Y4Zr2C5N [Cm] was studied in BEEF-vdW, where its cell volume per atom equals 15.0 A^3/atom.